{"compound": "aqueous Si-Si bond cleavage of SiH(OH)-Si by HF2⁻ plus NH4⁺, ten-atom silicon cage capped with H, edge site, as on the (100) face (cluster model)", "system": "explicit solvation by 3 extra waters, 1 molar etchant in preassociated form, associative channel", "method": "ωB97M-V/SMD//B3LYP-D4", "remark": "this method missed its lab check", "reactant complex (RC) electronic energy relative to infinitely separated reactants [kJ mol⁻¹]": -40.0, "electronic energy of the first transition state (Si–F bond formation with 2 hydrogen transfers) with respect to the isolated reactants [kJ mol⁻¹]": -9.8, "ΔE_elec of the first intermediate (adduct) vs. separated reactants [kJ mol⁻¹]": -25.5, "electronic energy of transition state 2, where the silicon–silicon bond breaks, relative to infinitely separated reactants [kJ mol⁻¹]": 1.1, "electronic energy of the second intermediate (bond cleaved, new group on the central atom) relative to the separated reactants [kJ mol⁻¹]": -9.8, "electronic energy of TS3 (2 H transfers) relative to the separated reactants [kJ mol⁻¹]": 5.6}
{"compound": "Si–Si bond rupture in aqueous medium with HF2⁻ as the etching species (silicon represented by the cluster SiF3–SiH2OH)", "system": "3 extra explicit H2O, [etchant] = 1 M, associative pathway", "method": "ωB97M-V/SMD//B3LYP-D4", "remark": "this method missed its lab check", "reactant complex (RC) electronic energy relative to infinitely separated reactants [kJ mol⁻¹]": -54.3, "electronic energy of TS1 (Si–F bond formation) relative to the isolated reactants [kJ mol⁻¹]": -55.5, "ΔE_elec of the first intermediate (adduct) vs. separated reactants [kJ mol⁻¹]": -93.5, "electronic energy of transition state 2 with respect to the isolated reactants, Si-F formation and H transfer [kJ mol⁻¹]": -71.9, "ΔE_elec of INT2 (adduct) vs. separated reactants [kJ mol⁻¹]": -90.6, "electronic energy of the third transition state relative to the separated reactants (Si-Si breaks) [kJ/mol]": -45.2}